First-principles data

* Bi2CuIrO6 (P-1): r²SCAN+U average Bader charge of Bi 1.97 e, average Bader charge of Cu 1.10 e, average Bader charge of Ir 1.72 e, average Bader charge of O -1.13 e